The etch step (*CH2)Si(CH3)3 + HF(g) → *CH3 + SiF(CH3)3(g) (HF breaking the last Si-C back bond) on α-cristobalite SiO2(101) slab terminated by 4.9 single Si–OH groups per nm² of surface (1.63 nm² cell) was studied in HSE06-D3(BJ)//r2SCAN+rVV10 with a CCSD(T) cluster correction (remark: not checked against measurements), where its adsorption energy E_ads before reaction (negative = exothermic) equals -0.61 eV, its relative energy of the separated products (separated reactants = 0) equals -1.17 eV, its reaction energy ΔE_r (free reactants to adsorbed products, desorption excluded) equals -1.82 eV and its desorption energy of the gas-phase product equals 0.65 eV.

Within RPBE//r2SCAN+rVV10, the reaction AsCl3(g) → AsCl2* + Cl* (dissociative adsorption) at the two atoms of one dimer (bare Ge and bare Ge) on Ge(001)-(2×1) with all other surface sites capped by H (2.56 nm² cell) (remark: not checked against measurements) is found to have an E_ads before reaction (negative = bound) of 0.04 eV and an overall reaction energy, from the separated reactants to the product of -1.20 eV.